Q: What does r²SCAN+rVV10 with HSE06 band edges give for C_As in As4 Ba2 Sr1 (space group Fdd2) (Wyck. 16b, frac. coords. 0.08 0 0.01)?
A: The zero phonon line (hole capture at charge -1) is 1.02 eV, the relaxation energy (hole capture at charge -1) is 0.34 eV, the mean phonon energy (hole capture at charge -1) is 26 meV, the lower bound on the Huang Rhys factor (hole capture at charge -1) is 13.1, the classical barrier to nonradiative capture (hole capture at charge -1) is 0.34 eV and the emission peak if radiative (hole capture at charge -1) is 0.68 eV.